PBEsol predicts that hcp Sc (4.5 GPa) has a density of states within about 0.2 eV of the Fermi energy of 1.822 states/eV per atom, a mean Fermi speed of 2.487 10⁵ m/s, an unscreened plasma energy averaged over polarisation directions of 4.236 eV, a basal-plane Drude plasma energy ħω_p of 3.435 eV, a Drude ħω_p (c-axis component) of 5.499 eV and a direction-averaged ρλ of 8.147 10⁻¹⁶ Ω m².